Compound  Space group  Method  Remark  Enthalpy of mixing ΔH_mix from the Aem2 end members AuHS and AuHSe [meV/atom]
Au2H2SeS  No. 8  HSE06+D3(BJ)  doubtful: the cell and its end members may not have kept one structure  1.210
Au4H4Se3S  No. 8  rev-vdW-DF2  doubtful: it includes the strain energy of another functional's geometry  6.301